Calculated properties

crystal, space group, system, method, remark, result
Cu2HgSiSeS3, "Cm, No. 8", -, r2SCAN meta-GGA, -, root-mean-square displacement of Cu along one axis at 0 K 0.054 Å; root-mean-square displacement of Hg along one axis at 0 K 0.044 Å; root-mean-square displacement of Si along one axis at 0 K 0.048 Å; root-mean-square displacement of Se along one axis at 0 K 0.042 Å; root-mean-square displacement of S along one axis at 0 K 0.050 Å
HfNiAuAl, "P-3m1, No. 164", gold-197 Mössbauer spectra, r2SCAN meta-GGA, -, quadrupole splitting ΔE_Q of Au -0.47 mm/s; Au-site V_zz -4.47 ×10²¹ V/m²; electric field gradient asymmetry η at the gold nucleus 0.00
Cs3AuSe2, R-3c, 197Au Mössbauer spectrum, r²SCAN+rVV10, -, quadrupole splitting ΔE_Q of Au -5.71 mm/s; Au-site V_zz -53.8 ×10²¹ V/m²; electric field gradient asymmetry η at the gold nucleus 0.00
BIBO (bismuth triborate), -, at 300 K, r2SCAN meta-GGA, -, upper cut-off frequency enclosing 50% of the integrated spectral thermal conductivity κ(ω) for 100 nm grains 72 cm^-1; upper cut-off frequency enclosing 90% of the integrated spectral thermal conductivity κ(ω) for 100 nm grains 589 cm^-1
YAG (Y3Al5O12), Ia-3d, W on Y's site, r²SCAN with HSE06 band edges, -, (+3/+2) defect level above the top of the valence band 1.69 eV; (+3/+2) defect level below the bottom of the conduction band 4.56 eV; (+2/+1) defect level above the top of the valence band 3.06 eV; (+2/+1) defect level below the bottom of the conduction band 3.19 eV; (+1/0) defect level above the top of the valence band 4.77 eV; (+1/0) defect level below the bottom of the conduction band 1.49 eV
Sr3Au2Ga9, "Immm, No. 71", gold-197 Mössbauer spectra, r2SCAN meta-GGA, -, quadrupole splitting ΔE_Q of Au -0.95 mm/s; Au-site V_zz -8.37 ×10²¹ V/m²; electric field gradient asymmetry η at the gold nucleus 0.69
zircon-type scandium vanadate, -, "interstitial scandium (Sc(i)), in the growth that favours it most", r²SCAN with HSE06 band edges, further charges may be stable, defect formation energy of the +1 charge state for E_F at the valence band edge 0.64 eV
CsTlNpF6, "P312, No. 149", -, HSE06 hybrid DFT, -, calculated bandgap 4.12 eV
SrMgAu2Ga, I-4m2, 197Au Mössbauer spectrum, r2SCAN meta-GGA, -, quadrupole splitting ΔE_Q of Au 2.11 mm/s; Au-site V_zz 18.7 ×10²¹ V/m²; electric field gradient asymmetry η at the gold nucleus 0.61
BaAuSi, "P-6m2, No. 187", gold-197 Mössbauer spectra, r2SCAN meta-GGA, -, quadrupole splitting ΔE_Q of Au 3.13 mm/s; Au-site V_zz 29.5 ×10²¹ V/m²; electric field gradient asymmetry η at the gold nucleus 0.00
Ca3La, "P4/nmm, No. 129", -, r2SCAN meta-GGA, -, avg. Bader charge (Ca) 0.18 e; avg. Bader charge (La) -0.51 e
Ca5Te4Se, Immm, -, HSE06 with spin–orbit coupling, -, undoped conductivity σ divided by scattering time τ at 900 K 2e-05 ×10¹⁸ per Ω m s
α-lithium iridate, -, -, MS2, -, net magnetic moment μ 0.00 μB per atom
orthorhombic As2O5(100) grown on cubic PbS(100), -, -, r²SCAN+rVV10 with HSE06 band edges, this method missed its lab check, conduction band offset ΔE_c (positive if lower in PbS) 0.13 eV
wurtz-kesterite Li2ZnSnS4, -, -, r2SCAN meta-GGA, -, rms displacement of Sn along the a axis at 298 K 0.099 Å; b-axis RMS displacement of Sn at 298 K 0.099 Å; root-mean-square displacement of tin along the c axis at 298 K 0.101 Å; rms displacement of S along the a axis at 298 K 0.109 Å; b-axis RMS displacement of S at 298 K 0.112 Å; root-mean-square displacement of sulfur along the c axis at 298 K 0.110 Å
lanthanum ditelluride, "Pma2, No. 28", electrons in the conduction band, r²SCAN with spin–orbit coupling, "The undoped crystal's own electrons and holes change the coefficient by 10 μV/K or more up to 10²⁰ per cm³ at 300 K, up to 10²⁰ at 600 K and up to 10²¹ at 900 K, and the second set's often at heavier doping and lower temperature too. Those values, of which some even have their sign reversed, hang on the overlap, and on giving electrons and holes the same relaxation time. r2SCAN can close a real gap. HSE06 gives these bands no gap", S at carrier concentration 1e+20 cm⁻³ and T = 600 K 39 μV/K
beta-quartz-type ferric phosphate, -, -, r²SCAN with spin–orbit coupling, -, iron orbital moment m_orb for S ∥ c 0.014 Bohr magnetons; Fe orbital moment for magnetization along the a axis 0.014 Bohr magnetons
WSeS, P-3m1, -, HSE06 with spin–orbit coupling, -, undoped thermopower S at 600 K with relaxation time inversely proportional to the DOS 593 μV/K
Ni6Pt, "C2/m, No. 12", -, r2SCAN meta-GGA, -, Pt-site V_zz -10.0 ×10²¹ V/m²; electric field gradient asymmetry η at the platinum nucleus 0.36
BaIrAgIn2, "P4/mmm, No. 123", -, r2SCAN meta-GGA, -, absolute value of the nuclear quadrupole coupling constant of iridium 61.2 MHz; highest-frequency Ir NQR line 30.6 MHz
ordered Ba0.5Sr1.5Sn, "Pmc21, No. 26", -, r²SCAN with spin–orbit coupling, "The undoped crystal's own electrons and holes change the coefficient by 10 μV/K or more up to 10¹⁹ per cm³ at 600 K and up to 10²⁰ at 900 K, and the second set's often at heavier doping and lower temperature too. Those values, of which some even have their sign reversed, hang on the gap, and on giving electrons and holes the same relaxation time. r2SCAN usually makes a gap too narrow", thermoelectric power of the undoped crystal parallel to the c axis at 900 K -85 μV/K
PbGa2O4, "Ama2, No. 40", -, r2SCAN meta-GGA, -, root-mean-square displacement of Pb along one axis at 298 K 0.102 Å; root-mean-square displacement of Ga along one axis at 298 K 0.084 Å; root-mean-square displacement of O along one axis at 298 K 0.112 Å
ordered Ga0.2Al0.8Sb, "Imm2, No. 44", antimony-on-gallium antisite defect (Sb(Ga)), DD-RSH-CAM, -, (0/-2) defect level above the top of the valence band 1.59 eV; (0/-2) defect level below the bottom of the conduction band 0.06 eV
Ag2ZnSnTe3S, Cm, -, r²SCAN+rVV10, -, root-mean-square displacement of Ag along one axis at 298 K 0.191 Å; root-mean-square displacement of Zn along one axis at 298 K 0.142 Å; root-mean-square displacement of Sn along one axis at 298 K 0.120 Å; root-mean-square displacement of Te along one axis at 298 K 0.137 Å; root-mean-square displacement of S along one axis at 298 K 0.130 Å